{"compound": "LaPt4In", "space_group": "#216", "method": "PBEsol + spin-orbit coupling", "resistivity rise at 300 K [% per K]": 0.34, "resistivity at 77 K [μΩ cm]": 20, "resistivity of 8nm wire along best of three axes at 300 K [μΩ cm]": 110, "current weighted mean free path at 300 K [nm]": 3.0, "Drude lifetime at 300 K [fs]": 6.6, "electronic thermal conductivity by Wiedemann Franz at 300 K [W/(m K)]": 8.4}
{"compound": "V2OF7", "space_group": "#8", "method": "r2SCAN+U+rVV10 and HSE06", "remark": "signs depend on the cell's orientation", "piezoelectric stress coefficient (e31) [C/m²]": 0.30, "piezoelectric stress coefficient (e32) [C/m²]": -0.02, "piezoelectric stress coefficient (e33) [C/m²]": 0.31, "piezoelectric stress coefficient (e35) [C/m²]": -0.47}
{"compound": "VP2S6", "space_group": "#1", "method": "r2SCAN+rVV10", "formation energy [eV/atom]": -0.50}
{"compound": "CrAsS3", "space_group": "#62", "system": "calculated at 300 K", "method": "r2SCAN+rVV10", "lattice thermal conductivity (a) [W/(m K)]": 2.3, "lattice thermal conductivity (b) [W/(m K)]": 16, "lattice thermal conductivity (c) [W/(m K)]": 1.6}